First-principles data

Task: estimate the DFT (PBEsol) result for Mg4HfSiO8 (F-43m).
Answer: formation energy -2.90 eV per atom

Q: What does MACE-MPA-0 (machine-learned potential) give for Ba₂NbSnO₆ (P4/mmm) (ε_biax = +0.75% in the (001) plane)?
A: The volume is 14.9 Å³ per atom.

Q: What does PET-MAD-S 1.6 (machine-learned potential) give for Zr4W3N7 (C2/m)?
A: The shear modulus (Hill average) is 55.11 GPa, the Young's modulus (Hill average) is 151.7 GPa, the Poisson's ratio (Hill average) is 0.377, the longitudinal speed of sound in a polycrystal is 5.157 km/s, the transverse speed of sound in a polycrystal is 2.294 km/s and the elastic Debye temperature is 341.5 K.

Q: What does PET-OMat-S (machine-learned potential) give for CoCu (Fd-3m)?
A: The shear modulus (Hill average) is 70.81 GPa, the Young's modulus (Hill average) is 186.4 GPa, the highest zone-centre vibration of the computed cell is 279.1 cm⁻¹, the energy relative to the R-3m order is -3.282 meV/atom, the Poisson's ratio (Hill average) is 0.316 and the longitudinal speed of sound in a polycrystal is 5.413 km/s.

Q: What does MACE-MPA-0 (machine-learned potential) give for V6FeGe (Pm-3)?
A: The lowest optical phonon at the zone centre (negative if imaginary) is 107.6 cm⁻¹.

Q: What does DFT (PBEsol) give for an atomically thin sheet of HfMoTe₄ (-0.8% equibiaxial in-plane strain)?
A: The work function is 5.03 eV.

Q: What does DFT (PBE) give for In2WO6 (P42/mnm) (-1% biaxial strain in the (001) plane)?
A: The strain normal to the (001) plane is 0.706 %.

Q: What does PET-OMat-S (machine-learned potential) give for Hg₂Zn₂S₃Se (P3m1)?
A: The shear modulus (Hill average) is 21.51 GPa, the Young's modulus (Hill average) is 56.92 GPa, the elastic constant C11 is 78.87 GPa, the elastic constant C12 is 39.60 GPa, the elastic constant C13 is 35.87 GPa and the elastic constant C33 is 105.2 GPa.

Task: estimate the hybrid DFT (HSE06) result for zirconium nitride fluoride (F-43m).
Answer: computed smallest direct gap 5.301 eV

Task: estimate the DFT (LDA) result for W2Mo2S5Te3 (Cm) (-1.5% biaxial strain in the (010) plane).
Answer: computed smallest direct gap 1.214 eV

Task: estimate the DFT (PBE) result for PbNiCo₂O₄ (P2/m).
Answer: volume 11.4 Å³ per atom

Q: What does HSE06@PBE give for a sheet of HfSSe?
A: The ionization potential is 6.29 eV.

Q: What does DFT (PBE) give for NiCu₂ (I4/mmm) (ε_biax = -0.8% in the (001) plane)?
A: The strain normal to the (001) plane is 1.148 %.

Q: What does WC give for TiZr₂O₆ (Immm) (P = 2.5 GPa)?
A: The computed smallest direct gap is 1.930 eV.

Task: estimate the PET-OMAD-S (machine-learned potential) result for t-zirconium oxide (uniaxially strained by -1% along [100]).
Answer: energy relative to the unstrained cell 0.872 meV/atom and uniaxial stress, positive in tension -2.493 GPa

Task: estimate the AM05 result for MgGaAlSe₄ (I-4).
Answer: mean electron effective mass 0.20 electron masses

Task: estimate the PET-OMAD-S (machine-learned potential) result for MnAl6 (Cmcm) (+0.75% biaxial strain in the (001) plane).
Answer: energy relative to the unstrained cell 1.038 meV/atom and mean in-plane stress, positive in tension 1.470 GPa

Task: estimate the PET-OMAD-S+D3(BJ) (machine-learned potential) result for SnCl4 (P2/c).
Answer: volume 25.1 Å³ per atom

In the lab, SiTi (Pnma) shows a formation enthalpy of -39.2 kcal/mol (298 K).
Q: What does DFT (LDA) give for SiTi (I-4m2) (remark: doubtful: it includes the strain energy of another functional's geometry)?
A: The formation energy is -0.36 eV per atom.

Task: estimate the DFT (r2SCAN) result for MgZn₂O₃ (Imm2).
Answer: mean electron effective mass 0.27 electron masses

Q: What does PBE+U give for KNaNiF₄ (P4/mmm)?
A: The formation energy is -2.70 eV per atom.

As measured, unstrained BaTiO3 (P4mm) has a smallest direct gap of 3.05 eV (298 K, optical absorption).
Task: estimate the GW (G₀W₀@PBE) result for barium titanium oxide (Amm2) (lattice parameters set to PbTiO₃ values).
Answer: computed smallest direct gap 4.315 eV

Task: estimate the DFT (LDA) result for MoReTe4 (P-6m2).
Answer: density of states within about 0.2 eV of the Fermi level 0.639 states/eV per atom and largest spin moment on one atom 0.000 μB

Q: What does DFT (PBEsol) give for NaYGe₂O₆ (P4/mmm) (P = 4 GPa) (remark: doubtful)?
A: The computed band gap is 1.26 eV.